Task: estimate the RPBE//r2SCAN+rVV10 result for the reaction 1/2 H2(g) → H(surface) on clean Ru(10-10) surface after uptake of 13.1 H atoms/nm² (0.92 nm² cell) (remark: r2SCAN+rVV10 missed its lab check; r2SCAN+rVV10's magnetism here may be an artefact).
Answer: mean energy of reaction for building up this coverage from zero -0.39 eV and interval-averaged reaction energy (coverage from 8.7/nm² to the current coverage) -0.28 eV

Task: estimate the rev-vdW-DF2//r2SCAN+rVV10 result for the reaction N(surface) + 3 HBr(g) → 3 Br(surface) + NH3(g) on rearranged form of bare β-Si3N4(0001), after replacing 0.7 N per nm² by 3 Br each (1.50 nm² cell) (remark: not checked against measurements; a rebuilt layer, which a real surface needn't reach; its edge-sharing tetrahedra may be unusually reactive).
Answer: mean energy of reaction for building up this coverage from zero -5.75 eV

Q: What does RPBE//r2SCAN+rVV10 give for the reaction Br(g) → Br(surface) on initially bare Nb(110), after adsorbing 4.3 Br per nm² (0.92 nm² cell) (remark: r2SCAN+rVV10 missed its lab check)?
A: The mean energy of reaction for building up this coverage from zero is -3.79 eV.

Task: estimate the RPBE//r2SCAN+rVV10 result for the reaction 1/2 F2(g) → F(surface) on Si(111)(2×2) + 11.7 F/nm², adsorbed on the bare adatom–rest-atom surface (1.53 nm² cell) (remark: r2SCAN+rVV10 missed its lab check on metals; a rebuilt layer, which a real surface needn't reach).
Answer: mean energy of reaction for building up this coverage from zero -4.20 eV and interval-averaged reaction energy (coverage from 10.4/nm² to the current coverage) -4.11 eV